otherwise H-passivated Si(001)-2×1 surface, reaction Si3H8(g) → SiH(SiH3)2* + H* (dissociative adsorption; SiH(SiH3)2 goes to the Ge atom and H to the Si atom) at the two atoms of one dimer (bare Si and bare Ge), cell cross-section 2.36 nm² parallel to the surface by r2SCAN+rVV10 => length of the newly formed Si-Ge bond in the product 2.39 angstrom, length of the newly formed H-Si bond in the product 1.49 angstrom
otherwise H-covered Ge(110), reaction Si2H6(g) → Si2H5* + H* (dissociative adsorption) at two bonded surface atoms (bare Ge and bare Ge), 1.36 nm² cell by r2SCAN+rVV10 => length of the newly formed Si-Ge bond in the product 2.40 angstrom, length of the newly formed H-Ge bond in the product 1.54 angstrom
clean Ge₀.₈₇₅Sn₀.₁₂₅(001)-(2×1) strained to Ge (−1.9%), reaction Si2H6(g) → Si2H5* + H* (dissociative adsorption) at the two atoms of one dimer (bare Ge and bare Ge), cell cross-section 2.56 nm² parallel to the surface by r2SCAN+rVV10 (remark: one random arrangement of the alloy) => length of the newly formed Si-Ge bond in the product 2.39 angstrom, length of the newly formed H-Ge bond in the product 1.54 angstrom
clean Si₀.₇₅Ge₀.₂₅(001)-(2×1) strained to Si (−1.0%), reaction Si2H6(g) → Si2H5* + H* (dissociative adsorption) at the two atoms of one dimer (bare Ge and bare Ge), cell cross-section 2.36 nm² parallel to the surface by r2SCAN+rVV10 (remark: one random arrangement of the alloy) => length of the newly formed Si-Ge bond in the product 2.38 angstrom, length of the newly formed H-Ge bond in the product 1.54 angstrom